1. rutile O2Sn (#136), antimony-zinc pair (Sb_{Sn}–Zn_{Sn}), charge 0, spin 1/2, about Cs symmetry, nucleus: Sn with 6 O at 2.02 to 2.10 Å, 4.8 Å from the atom with the most spin, mean of 2 alike: PBEsol on HSE06 geometries (remark: the isotropic part lacks core polarization) isotropic component of the tin-119 hyperfine tensor 34.0 MHz, ¹¹⁹Sn dipolar hyperfine coupling T (A∥ = a_iso + 2T) -0.25 MHz